Simulation summary

## NaBrCl2 (P6_3/mmc, No. 194)
HSE06 hybrid DFT results
computed band gap: 3.19 eV

## LaCu3 (R-3m, No. 166), cell parameters taken from SrCu3
DFT-LDA results
near-Fermi-level density of states (DOS, window half-width ≈ 0.2 eV): 0.667 states/eV per atom
Fermi-surface average of vF: 4.263 10⁵ m/s

## ZrNbN2 (P-6, No. 174), cell parameters taken from ZrWN2
SCAN+rVV10 results
near-Fermi-level density of states (DOS, window half-width ≈ 0.4 eV): 0.391 states/eV per atom

## Cs4SeS5 (Cm)
r2SCAN meta-GGA results
volume: 35.5 Å3/atom

## Ba2Ga2AlSi (P-4m2, No. 115)
r2SCAN meta-GGA results
theoretical density: 4.656 g/cm3
nearest-neighbor distance averaged over all atoms: 2.930 Å
average distance between Al and its 4 nearest neighbours: 2.708 Å
average distance between Si and its 4 nearest neighbours: 2.708 Å

## Ba4N2HCl (R-3m, No. 166)
HSE06 hybrid DFT results
remark: without LO-TO splitting
ω_max(Γ): 733 cm-1

## Ga2BNP2 (Cm, No. 8)
vdW-DF2 results
electron effective mass: 0.37 m_0

## Mg2Zn2SSe3 (P3m1, No. 156)
HSE06 hybrid DFT results
lowest q = 0 optical phonon frequency ν_opt (minus sign if imaginary): 41.06 cm-1

## CsRbMg2P2 (P4mm, No. 99)
r2SCAN meta-GGA results
electron effective mass: 0.44 m_0

## Li2BaMg2Ga2 (R-3m, No. 166), cell parameters taken from Li2BaMg2Si2
DFT-LDA results
near-Fermi-level density of states (DOS, window half-width ≈ 0.2 eV): 0.693 states/eV per atom

## Sc4Se3SCl4 (Fmm2, No. 42)
r²SCAN+D3(BJ) results
a-axis length: 7.442 Å
unit-cell parameter b: 10.57 Å
unit-cell edge length c: 14.76 Å
theoretical density: 3.380 g/cm3
nearest-neighbor distance averaged over all atoms: 2.549 Å
smallest first-neighbour distance of sulfur: 2.586 Å

## Sn2Te (P63/mmc), on the lattice of Pt2Te
r2SCAN meta-GGA results
nearest-neighbor distance averaged over all atoms: 2.640 Å
mean distance between the tin site and the 7 closest atoms: 2.743 Å

## SiGe4C (P3m1, No. 156), at 1.5 gigapascals
DFT (PBEsol) results
remark: without LO-TO splitting
ω_max(Γ): 641 cm-1

## TiFe4Pd (F-43m, No. 216), cell parameters taken from ZrFe4Pd
r²SCAN+SOC results
remark: doubtful
near-Fermi-level density of states (DOS, window half-width ≈ 0.2 eV): 0.784 states/eV per atom
max. atomic spin moment ms: 2.743 μB
maximum absolute m_orb over all atomic sites: 0.050 μB

## MoRh6Sn (P4/mmm, No. 123)
HSE06 hybrid DFT results
near-Fermi-level density of states (DOS, window half-width ≈ 0.2 eV): 0.456 states/eV per atom

## Ca6Ni2PdIn3 (Cmmm, No. 65)
PBEsol+DMFT results
maximum PM-phase persistent d-shell moment: 0.087 μB
maximum instantaneous local moment of a d shell: 0.873 μB
quasiparticle mass renormalization: 1.089